Calculated properties

Tl3ZnBr5 [I4/mcm] by DD-RSH-CAM with spin-orbit coupling => calculated smallest vertical gap relative to the band gap E_g, both from DD-RSH-CAM 0.00 eV
hexagonal MgH5B [No. 169] by DD-RSH-CAM => calculated smallest vertical gap relative to the band gap E_g, both from DD-RSH-CAM 0.04 eV
tetragonal CaSrLi2H6 [No. 123] by DD-RSH-CAM with spin-orbit coupling => calculated smallest vertical gap relative to the band gap E_g, both from DD-RSH-CAM 0.02 eV
rhombohedral RbSnBr3 (rubidium tin bromide) [No. 161] by DD-RSH-CAM with spin-orbit coupling => calculated smallest vertical gap relative to the band gap E_g, both from DD-RSH-CAM 0.02 eV
SrAu2ThO4 [C2/m] by DD-RSH-CAM with spin-orbit coupling => calculated smallest vertical gap relative to the band gap E_g, both from DD-RSH-CAM 0.13 eV
cubic Zn3Mg3N4 [No. 199] by DD-RSH-CAM with spin-orbit coupling => calculated smallest vertical gap relative to the band gap E_g, both from DD-RSH-CAM 0.00 eV
Li3Al2H8(BH4) [P21] by DD-RSH-CAM => calculated smallest vertical gap relative to the band gap E_g, both from DD-RSH-CAM 0.15 eV
Ba4CdZnP4 [Cm] by DD-RSH-CAM with spin-orbit coupling => calculated smallest vertical gap relative to the band gap E_g, both from DD-RSH-CAM 0.00 eV
Fr3AlCl6 [R-3c] by DD-RSH-CAM with spin-orbit coupling => calculated smallest vertical gap relative to the band gap E_g, both from DD-RSH-CAM 0.00 eV
defect chalcopyrite zinc thiogallate [No. 82] by DD-RSH-CAM with spin-orbit coupling => calculated smallest vertical gap relative to the band gap E_g, both from DD-RSH-CAM 0.00 eV
hexagonal NaK2P [No. 194] by DD-RSH-CAM => calculated smallest vertical gap relative to the band gap E_g, both from DD-RSH-CAM 0.00 eV
cubic MgCeF6 [No. 225] by DD-RSH-CAM with spin-orbit coupling => calculated smallest vertical gap relative to the band gap E_g, both from DD-RSH-CAM 0.00 eV
orthorhombic silver indium sulfide by DD-RSH-CAM with spin-orbit coupling => calculated smallest vertical gap relative to the band gap E_g, both from DD-RSH-CAM 0.00 eV
alpha-mercury sulfide by DD-RSH-CAM with spin-orbit coupling => calculated smallest vertical gap relative to the band gap E_g, both from DD-RSH-CAM 0.07 eV
tetragonal Cs2Se (cesium selenide) [No. 139] by DD-RSH-CAM with spin-orbit coupling => calculated smallest vertical gap relative to the band gap E_g, both from DD-RSH-CAM 0.22 eV
tetragonal BiNa6H2Br [No. 123] by DD-RSH-CAM with spin-orbit coupling => calculated smallest vertical gap relative to the band gap E_g, both from DD-RSH-CAM 0.00 eV
NaLiTe [P63mc] by DD-RSH-CAM with spin-orbit coupling => calculated smallest vertical gap relative to the band gap E_g, both from DD-RSH-CAM 0.00 eV
elpasolite dipotassium sodium hexafluoroaluminate by DD-RSH-CAM => calculated smallest vertical gap relative to the band gap E_g, both from DD-RSH-CAM 0.00 eV
monoclinic ScLuCl3 [No. 12] by DD-RSH-CAM with spin-orbit coupling => calculated smallest vertical gap relative to the band gap E_g, both from DD-RSH-CAM 0.12 eV
triclinic Zn2LiCsBr6 [No. 1] by DD-RSH-CAM with spin-orbit coupling => calculated smallest vertical gap relative to the band gap E_g, both from DD-RSH-CAM 0.00 eV
monoclinic Rb3BP2 [No. 15] by DD-RSH-CAM with spin-orbit coupling => calculated smallest vertical gap relative to the band gap E_g, both from DD-RSH-CAM 0.20 eV
rock-salt barium sulfide by DD-RSH-CAM with spin-orbit coupling => calculated smallest vertical gap relative to the band gap E_g, both from DD-RSH-CAM 0.08 eV
orthorhombic CaB2Se4 [No. 66] by DD-RSH-CAM with spin-orbit coupling => calculated smallest vertical gap relative to the band gap E_g, both from DD-RSH-CAM 0.04 eV
tetragonal LiBF4 (lithium tetrafluoroborate) [No. 141] by DD-RSH-CAM => calculated smallest vertical gap relative to the band gap E_g, both from DD-RSH-CAM 0.00 eV
tetragonal Al2RaSe4 [No. 97] by DD-RSH-CAM with spin-orbit coupling => calculated smallest vertical gap relative to the band gap E_g, both from DD-RSH-CAM 0.00 eV
tetragonal SnSrRb2Te4 [No. 121] by DD-RSH-CAM with spin-orbit coupling => calculated smallest vertical gap relative to the band gap E_g, both from DD-RSH-CAM 0.14 eV
NaGeB3 [Cm] by DD-RSH-CAM with spin-orbit coupling => calculated smallest vertical gap relative to the band gap E_g, both from DD-RSH-CAM 0.38 eV
hexagonal CdPb2F6 [No. 189] by DD-RSH-CAM with spin-orbit coupling => calculated smallest vertical gap relative to the band gap E_g, both from DD-RSH-CAM 0.18 eV
CuPt-ordered GaInP2 by DD-RSH-CAM with spin-orbit coupling => calculated smallest vertical gap relative to the band gap E_g, both from DD-RSH-CAM 0.00 eV
chalcopyrite lithium aluminum telluride by DD-RSH-CAM with spin-orbit coupling => calculated smallest vertical gap relative to the band gap E_g, both from DD-RSH-CAM 0.00 eV
orthorhombic InTlBr2 [No. 59] by DD-RSH-CAM with spin-orbit coupling => calculated smallest vertical gap relative to the band gap E_g, both from DD-RSH-CAM 0.05 eV
monoclinic Ga4Hg3Se9 [No. 5] by DD-RSH-CAM with spin-orbit coupling => calculated smallest vertical gap relative to the band gap E_g, both from DD-RSH-CAM 0.00 eV